First-principles data

r2SCAN run on ZrTi2Ge (space group P42/n, No. 86) finished: enthalpy of formation = -0.51 eV atom⁻¹
r2SCAN run on Zr3TaC4 (space group Pm-3m) finished: enthalpy of formation = -0.93 eV atom⁻¹
r²SCAN+U run on KMn3O6 (space group C2/c) finished: enthalpy of formation = -1.97 eV atom⁻¹
r²SCAN+rVV10 run on Ba4BeSi2N6 (space group Fddd, No. 70), spin polarisation off finished: enthalpy of formation = -1.12 eV atom⁻¹